{"compound": "monoclinic NaV2S4", "space_group": "P2/m", "method": "PBE", "mass density [g cm⁻³]": 3.150, "average nearest-neighbor distance ⟨dNN⟩ [Å]": 2.443, "lattice constant a [Å]": 5.653, "lattice parameter b [Å]": 3.297, "unit cell dimension c [Å]": 7.158, "β (conventional cell) [degrees]": 90.25}